r2SCAN+U, with HSE06's ε∞ gives Fe₂TiO₅ (ferric titanate) (Cc) a highest optical phonon frequency for q → 0 including the nonanalytic term of 842 cm-1 and a refractive index for light polarised along the slowest principal axis of 2.41.
r2SCAN, with HSE06's ε∞ gives W₂Be₃Gd₂O₁₂ (I4₁/acd) a highest optical phonon frequency for q → 0 including the nonanalytic term of 904 cm-1 and a width of the negative-permittivity region between 770 and 1250 cm⁻¹ of 82 cm-1.
r2SCAN+U, with HSE06's ε∞ gives V₃Cr₂AlO₁₂ (C2/m) a highest optical phonon frequency for q → 0 including the nonanalytic term of 1008 cm-1 and a birefringence Δn at zero frequency of 4.63.
r2SCAN, with HSE06's ε∞ gives orthorhombic gadolinium scandate a highest optical phonon frequency for q → 0 including the nonanalytic term of 697 cm-1.
r2SCAN+U, with HSE06's ε∞ predicts that FeBe₃O₄ (P4̄3m) has a highest optical phonon frequency for q → 0 including the nonanalytic term of 954 cm-1 and a width of the negative-permittivity region between 770 and 1250 cm⁻¹ of 173 cm-1.
r2SCAN+U, with HSE06's ε∞ predicts that MnCuGd₂O₆ (P2₁/m) has a highest optical phonon frequency for q → 0 including the nonanalytic term of 690 cm-1 and a refractive index for light polarised along the slowest principal axis of 2.41.
r2SCAN+U, with HSE06's ε∞ gives MoFeO₃ (R3̄) a highest optical phonon frequency for q → 0 including the nonanalytic term of 652 cm-1.
r2SCAN+U, with HSE06's ε∞ gives NiHfO3 (R-3) a highest optical phonon frequency for q → 0 including the nonanalytic term of 696 cm-1.
r2SCAN+U, with HSE06's ε∞ gives β-chromium oxide hydroxide (Pmn2₁) a highest optical phonon frequency for q → 0 including the nonanalytic term of 2657 cm-1.
r2SCAN+U, with HSE06's ε∞ gives CuTiO₃ (copper titanate) (Cc) a highest optical phonon frequency for q → 0 including the nonanalytic term of 812 cm-1 and a birefringence Δn at zero frequency of 1.20.
r2SCAN, with HSE06's ε∞ gives Os₂CaO₆ (P3̄1m) a highest optical phonon frequency for q → 0 including the nonanalytic term of 710 cm-1 and a birefringence Δn at zero frequency of 1.12.